Simulation summary

When a-In–Se (11 at.% In and 89 at.% Se) is calculated with r2SCAN with HSE06's shift (remark: a learned potential made the glass), the optical constant n at 1550 nm is 2.799.
When amorphous As32Sb18Te32Se18 is calculated with r2SCAN with HSE06's shift (remark: a learned potential made the glass), the optical constant n at 1550 nm is 4.212.
When amorphous Ge29Sb26Se27Te18 is calculated with r2SCAN with HSE06's shift (remark: a learned potential made the glass), the optical constant n at 1550 nm is 4.505.
When a-Ge–Se (49 at.% Ge and 51 at.% Se) is calculated with r2SCAN with HSE06's shift (remark: a learned potential made the glass), the optical constant n at 1550 nm is 3.474.